{"formula": "CuMn2Se4", "sg": "Fd-3m", "xc": "r2SCAN meta-GGA", "D(E) averaged from about 0.4 eV below to about 0.4 eV above EF [states/eV per atom]": 0.382, "spin polarization P close to the Fermi level [%]": 88.30, "highest spin magnetic moment among all atomic sites [μ_B]": 3.848}
{"formula": "Zr3Ti2Pt3", "sg": "P63/mcm", "case": "neutral Zr interstitial, 32-atom cell", "xc": "mTASK", "D(E) averaged from about 0.4 eV below to about 0.4 eV above EF [states/eV per atom]": 0.791}
{"formula": "Pd9Ni2Te", "sg": "P4/mmm", "case": "neutral Te-on-Pd antisite (site 4 of 4), 24-atom cell, from the pure elements", "xc": "r2SCAN meta-GGA", "remark": "doubtful: the cells may be in different spin or electronic states, so their differences needn't come from the stated change", "ΔEf [eV]": -0.54}
{"formula": "Sc3IrGa5", "sg": "P-62m", "case": "(10-10) surface, 11.4 Å film", "xc": "r2SCAN meta-GGA", "workfunction [eV]": 3.61}
{"formula": "Fe₅Co₃Ni₂", "sg": "C2/m", "xc": "EAM (force field)", "Voigt–Reuss–Hill shear modulus [GPa]": 57.30, "E_Hill [GPa]": 153.9, "Poisson's ratio from the Hill-averaged bulk and shear moduli": 0.343, "polycrystalline longitudinal sound velocity [km s⁻¹]": 5.366, "isotropic aggregate VS [km s⁻¹]": 2.623, "Debye temperature from elastic constants [K]": 389.4}
{"formula": "Pt₄Pd₃Sb", "sg": "C2/m", "xc": "GGA-PBEsol", "D(E) averaged from about 0.4 eV below to about 0.4 eV above EF [states/eV per atom]": 0.998}
{"formula": "In2GaAl3Sb6", "sg": "P1", "case": "neutral Ga-on-In antisite (site 2 of 2), 36-atom cell", "xc": "evGW0@PBEsol", "computed largest Eg near the Fermi energy [eV]": 0.981, "computed energy gap between occupied and unoccupied states [eV]": 0.981}
{"formula": "Ca₄Rh₃H₁₂", "sg": "Im3̄m", "case": "O(H) (1-fold site), 1 in 24", "xc": "GGA-PBEsol", "D(E) averaged from about 0.4 eV below to about 0.4 eV above EF [states/eV per atom]": 0.100}
{"formula": "NbMo(110) surface", "sg": "Fd3̄m", "case": "9.0 Å film", "xc": "PET-OMat-S (machine-learned potential)", "surface formation energy [J m-2]": 2.42}
{"formula": "GaAl₂P₃", "sg": "P6₃mc", "case": "Sb(P) (next to 4 Al), 1 in 18", "xc": "r2SCAN meta-GGA", "unit-cell edge length a [Å]": 3.880, "unit-cell edge length c [Å]": 19.18, "average distance from the dopant site to its 4 nearest neighbors [Å]": 2.589, "ΔV/V (per-atom volumes) [%]": 2.099}
{"formula": "Ti₆Rh₇Al₁₆", "sg": "Fm3̄m", "case": "Hf(Ti), 1 in 6", "xc": "r2SCAN meta-GGA", "unit-cell edge length a [Å]": 12.07, "average distance from the dopant site to its 16 nearest neighbors [Å]": 3.058, "ΔV/V (per-atom volumes) [%]": 0.695}
{"formula": "Y8As3Te4S", "sg": "R-3m", "case": "neutral S-on-Te antisite (site 1 of 2), 32-atom cell, from the pure elements", "xc": "DFT-LDA", "remark": "doubtful: it includes the strain energy of another functional's geometry", "ΔEf [eV]": -0.48}
{"formula": "D022 VAl3", "sg": "I4/mmm", "case": "Ga substituting for V, 1 in 9", "xc": "PET-OMAD-S (machine-learned potential)", "substitution energy [eV]": 1.74}
{"formula": "La₃GaAl₄O₁₂", "sg": "Cm", "xc": "MACE-MPA-0+D3(BJ) (machine-learned potential)", "cell volume per atom [Å³/atom]": 13.2}
{"formula": "Ca₃La₃Pd₄", "sg": "C2", "case": "Pt(Pd) (site 1 of 3), 1 in 12", "xc": "r2SCAN meta-GGA", "substitution energy [eV]": -0.84}
{"formula": "Sr₃Rh₂Zn", "sg": "R3̄c", "xc": "optB88-vdW", "remark": "doubtful: the average over energy may be far from the value at the Fermi level itself, and can even change the other way", "D(E) averaged from about 0.4 eV below to about 0.4 eV above EF [states/eV per atom]": 0.515}